Simulation summary

NbSr2N3 (C2/c), free carriers (electrons)
functional: HSE06 + spin-orbit coupling
Seebeck coefficient (1e+18 cm⁻³ doping, 600 K): -759 μV K⁻¹
Seebeck coefficient (1e+19 cm⁻³ doping, 600 K): -561 μV K⁻¹
Seebeck coefficient (1e+20 cm⁻³ doping, 600 K): -363 μV K⁻¹
Seebeck coefficient (1e+21 cm⁻³ doping, 600 K): -165 μV K⁻¹